Calculated properties

With DD-PBE0 on HSE06 geometries, we obtain for Ti-site Ag (AgTi) in antiferrodistortive TiSrO₃ (charge 0, spin 1/2, about C1 symmetry, nucleus: Ti with 6 O at 1.87 to 2.05 Å, 3.96 Å from the atom with the most spin, mean of 2 alike) (remark: not checked against measurements; this charge is never the stable one; some of the distortion may be the host's own) a quadrupole coupling constant eQV_zz/h for titanium-47 of -20.7 MHz. Calculations on Ti-site Rh (RhTi) in rutile (TiO₂) (charge 0, spin 1/2, about C2h symmetry, nucleus: Ti with 6 O at 1.92 to 1.99 Å, 3.58 Å from the atom with the most spin, mean of 4 alike) with PBEsol on HSE06 geometries (remark: not checked against measurements) yield a quadrupole coupling constant eQV_zz/h for titanium-47 of -15.2 MHz.